Calculated properties

* gas-phase Cp protonolysis CpTa(CO)4 + HI → TaI(CO)₄ + CpH: PBE0-D3(BJ)//ωB97X-D3(BJ) (remark: the same calculation in ωB97M-V missed its lab check on transition metals' reaction enthalpies) ΔH_rxn at 298 K 90.6 kJ/mol
* otherwise clean InAs(001)-β2(2×4), reaction H* → H(g) (desorption of a radical) at a surface As atom, a neighbouring As bears nothing, the dimer is a top one, 2.96 nm² cell: rev-vdW-DF2//r²SCAN+rVV10 (remark: not checked against measurements) desorption energy 2.01 eV
* amorphous Si3N4 with 4.3 NH2 and 4.3 NH per nm², reaction NH2* + H2S → SH* + NH3 (surface group's replacement), 1.16 nm² cell: r²SCAN+rVV10 (remark: not checked against measurements; a higher saddle may lie on the way; its edge-sharing tetrahedra may be unusually reactive; one patch of a glass that a learned potential made; the by-product is still bonded) E_a,rev (from adsorbed products) 0.19 eV
* reaction Ir(EtCp)(cod)* → Ir(EtCp)* + cod* on Ir(211) precovered with 7.7 O per nm², 1.82 nm² cell, cod: 1,5-cyclooctadiene: harmonic transition-state theory on rev-vdW-DF2 (remark: this method missed its lab check on clean surfaces' barriers; may be too fast, as any rise to the separated fragments isn't counted) log10 of the forward rate constant in s⁻¹ at 200 °C -1.1, log10 of the forward rate constant in s⁻¹ at 300 °C 1.6, log10 of the forward rate constant in s⁻¹ at 400 °C 3.4